formula & space group & system & theory & remark & result & observed \\
\hline
Cu3ZnAl2 & Imma & -3.6% biaxial strain in the (001) plane, other dimensions held & DFT-r2SCAN & - & electronic DOS in a window of about ±0.4 eV centered on the Fermi energy 0.155 states/eV per atom; average in-plane stress (tensile positive) -14.81 GPa & - \\
C$_{22}$H$_{24}$S$_{2}$ & P-1, No. 2 & pressure: 0.5 GPa & GAM & doubtful & CBM effective mass 4.35 m_0 & - \\
MgSiO$_{3}$ post-perovskite & - & - & DD-RSH-CAM & - & theoretical smallest valence-to-conduction band gap at the same k-point 8.972 eV & MgSiO3 (enstatite, Pbca): band gap = 8.8 eV (300 K, normal-incidence specular reflectance) \\
calcium platinum palladium germanide (CaPtPdGe$_{2}$) & I-4m2, No. 119 & - & DFT-HSE06 & without LO-TO splitting & highest Γ-point phonon frequency 230 cm^-1 & - \\
ordered Mg$_{0.2}$Hg$_{0.8}$S$_{0.2}$Te$_{0.8}$ & I-4m2, No. 119 & - & SevenNet-l3i5 (machine-learned potential) & - & ΔE$_{f}$ -0.29 eV/atom & - \\
Pr-Pt-Pd-In compound PrPtPdIn & P6$_{3}$mc, No. 186 & - & MACE-MPA-0 (machine-learned potential) & - & C$_{44}$ 32.10 GPa; VRH Poisson's ratio 0.329; polycrystalline longitudinal sound velocity 3.611 km s⁻¹; transverse sound velocity v$_{t}$ of the polycrystalline aggregate 1.825 km s⁻¹; elastic-constant Debye temperature T$_{D}$ 217.5 K & - \\
copper iron aluminum oxide (Cu$_{2}$FeAlO$_{4}$) & P-3m1, No. 164 & +3% (10-10) biaxial strain & MS-B86bl & - & highest spin moment of any atom 0.998 μ_B & - \\
Cs2TlPO4 & Imm2 & - & DFT-r2SCAN & - & median energy of optical transitions 10.42 eV & - \\
Co2Pt6Ni & Fmmm & - & DFT-PBEsol & - & magnetic moment 0.75 μB/atom & - \\
potassium yttrium nickel chloride (KYNiCl$_{6}$) & P312, No. 149 & - & PBEsol+SOC & - & magnetic moment 0.22 μB/atom & - \\
magnesium mercury cadmium sulfide (MgHgCdS$_{3}$) & P3m1, No. 156 & - & DFT-r2SCAN & - & length of lattice vector a 4.123 Å; c 20.14 Å; mass per unit volume 4.857 g/cc; ⟨d$_{NN}$⟩ 2.501 Å & - \\
ordered PbGe$_{0.5}$Si$_{0.5}$ & R3m, No. 160 & in the Sn$_{2}$GeSi lattice & DFT-r2SCAN & - & ⟨d$_{NN}$⟩ 2.570 Å; average of the 4 shortest interatomic distances from the Pb site 2.731 Å & - \\